Simulation summary

compound  functional  average on-site force constant of K [N/m]  average on-site force constant of Mn [N/m]  average on-site force constant of F [N/m]
cubic K₂MnF₆  r2SCAN+U  33  691  142